First-principles data

m-ZrO2, platinum-for-zirconium substitution (PtZr), total magnetization (μB): 2 for q = +2, 1 for q = +1 | HSE (remark: the same atoms are lower as another defect; from an extrapolated curve; such values missed their lab check) | relaxation energy (charge +2, from the geometry of charge +1) 0.72 eV | Huang Rhys factor (charge +2, from the geometry of charge +1) 15